Simulation summary

When H_i in diamond cubic Si (+1 charge state, D3d symmetry) is calculated with HSE06 at r2SCAN's lattice, the H–Si separation averaged over 2 neighbours of the defect's hydrogen atom (64-site supercell, single-k-point sampling) is 1.578 Å.
When O on C's site next to interstitial H in 4H-SiC (space group P63mc) (4H polytype, charge -1, C1 symmetry) is calculated with HSE06 at r2SCAN's lattice, the ⟨d(H–Si)⟩ over 2 Si neighbors of the defect H is 1.635 Å and the d_min(O–Si) at the defect is 1.625 Å.